We ran r²SCAN on Mg4ZnSe5 [P21] (temperature: 300) and found that its lattice thermal conductivity κ_L in the c direction at room temperature from the phonon BTE with the r2SCAN functional is 11.81 W/(m K). When Li3MoO4 [I-42m] is calculated with r²SCAN, the mass density is 4.17 g/cm³, the formation energy ΔE_cp relative to the most competing phases is 59 meV per atom and the cohesive energy is 4.93 eV/atom. We ran r²SCAN on Cd₂Ge₂AsP₃ [C2, #5] and found that its E_f is -0.16 eV/atom. We ran HSE on Pb₄Hf₃TiO₁₂ [Pm, #6] and found that its E_f is -2.52 eV/atom. We ran r2SCAN+rVV10 on Cs₃Sn₂I₇ [I4/mmm, #139] and found that its E_f is -1.17 eV/atom. We ran r²SCAN on Y₈ZrN₆ [R3̄, #148] and found that its bulk elastic modulus is 108 GPa. When Y3As2Te [P-3m1] is calculated with anisotropic Eliashberg theory in r2SCAN, the anisotropic Eliashberg T_c (r2SCAN) is 0.0 K. When zinc-blende BePo [F4̄3m, #216] (temperature: 300) is calculated with HSE, the BTE-predicted c-direction phonon thermal conductivity κ_ph at room temperature in HSE06 is 57.24 W/(m K).